Simulation summary

* YCoW2O8 in P2: r2SCAN+U shifted to the HSE06 gap RI at 589 nm (along b) 2.06, n (λ = 589 nm, E at 11° to a) 2.28, n (λ = 589 nm, E at 16° to c) 2.47
* BiPb$_{2}$KCl$_{8}$ in No. 10: r2SCAN+rVV10 shifted to the HSE06 gap n (λ = 589 nm, E at 32° to c) 2.00, RI at 589 nm (along b) 2.04, n (λ = 589 nm, E at 32° to a) 2.06
* rhombohedral Ca$_{3}$SiO$_{5}$ in No. 160: r2SCAN shifted to the HSE06 gap ordinary index n$_{o}$ at 589 nm (E ⊥ c) 1.75, n$_{c}$(589 nm) 1.74 [experiment: refractive index = 1.723 (hatrurite, at 589 nm, in the basal plane), refractive index = 1.718 (hatrurite, at 589 nm, along c)]
* CaBi2O4 in Cm: r2SCAN shifted to the HSE06 gap RI at 589 nm (along b) 2.38, n (λ = 589 nm, E at 43° to c) 2.40, n (λ = 589 nm, E at 46° to a) 2.45
* Pu$_{2}$CeSr$_{3}$N$_{6}$ in No. 12: r2SCAN shifted to the HSE06 gap n (λ = 589 nm, E at 33° to c) 2.58, n (λ = 589 nm, E at 47° to a) 3.45, RI at 589 nm (along b) 3.77
* C12H16N4Na in C2/c: r2SCAN+rVV10 shifted to the HSE06 gap n (λ = 589 nm, E at 52° to c) 1.60, RI at 589 nm (along b) 2.07, n (λ = 589 nm, E at 30° to a) 2.57
* PuHgLi$_{2}$Cl$_{8}$ in No. 10: r2SCAN+rVV10 shifted to the HSE06 gap RI at 589 nm (along b) 1.94, n (λ = 589 nm, E at 41° to c) 1.94, n (λ = 589 nm, E at 45° to a) 2.15
* Mg$_{3}$LaSb$_{3}$ in No. 148: r2SCAN+rVV10 shifted to the HSE06 gap ordinary index n$_{o}$ at 589 nm (E ⊥ c) 4.61, n$_{c}$(589 nm) 4.49
* Rb2NaPaSe4 in P2/m: r2SCAN+rVV10 shifted to the HSE06 gap n (λ = 589 nm, E at 49° to c) 2.23, RI at 589 nm (along b) 2.53, n (λ = 589 nm, E at 32° to a) 2.55
* Na3Y2PuSe6 in C2/m: r2SCAN+rVV10 shifted to the HSE06 gap index of refraction at 589 nm almost perpendicular to the ab-plane 2.24, n (λ = 589 nm, E at 36° to a) 2.42, real part of the refractive index at 589 nm with the electric field 36° off the b axis 2.42
* VCr$_{2}$GaO$_{6}$ in No. 146: r2SCAN+U shifted to the HSE06 gap ordinary index n$_{o}$ at 589 nm (E ⊥ c) 2.25, n$_{c}$(589 nm) 2.23
* ScNiIO$_{6}$ in No. 163: r2SCAN shifted to the HSE06 gap ordinary index n$_{o}$ at 589 nm (E ⊥ c) 2.08, n$_{c}$(589 nm) 1.99